{"formula": "wurtzite AlN", "sg": "P63mc", "case": "Pd on Al's site, charge +2, spin 1/2, about Cs symmetry, nucleus: Al with 4 N at 1.86 to 1.95 Å, 3.21 Å from the atom with the most spin, mean of 2 alike", "xc": "r2SCAN on HSE06 geometries", "e²qQ/h of ²⁷Al [MHz]": 6.57, "integrated spin magnetization in the atom's Voronoi volume [electrons]": 0.005}